DFT results

PBEsol gives the (010) facet of Pb$_3$S$_2$Se (No. 11) (9.0 Å thick film) (remark: doubtful: the cells may differ in a second way, such as a distortion that only some of them made, so their differences needn't come from the stated change) an ionization potential (IP) of 4.44 eV.
r2SCAN+D4 predicts that a sheet of Bi2Se2Te (R3m) (1 layer) (remark: doubtful) has an ionization potential (IP) of 5.64 eV.
HSE06 predicts that the (100) facet of Ga$_4$NPAs$_2$ (No. 121) (10.6 Å thick film) has an ionization potential (IP) of 4.93 eV.
LDA predicts that the (100) facet of In$_3$Ga$_2$As$_5$ (No. 5) (9.4 Å thick film) (remark: doubtful: the cells may differ in a second way, such as a distortion that only some of them made, so their differences needn't come from the stated change) has an ionization potential (IP) of 5.00 eV.
r²SCAN gives the (100) facet of LiFeCl$_4$ (No. 82) (5.6 Å thick film) an ionization potential (IP) of 8.14 eV.
LAK predicts that an atomically thin sheet of PbAt$_2$ (No. 166) (3-layer) has an ionization potential (IP) of 5.81 eV.
LDA predicts that the (001) surface of BeTlCl3 (C2/m) (10.5 Å film) has an ionization potential (IP) of 6.99 eV.
HSE06 predicts that the (11$\bar{2}$0) facet of CsYCdBr$_6$ (No. 149) (10.7 Å thick film) has an ionization potential (IP) of 7.60 eV.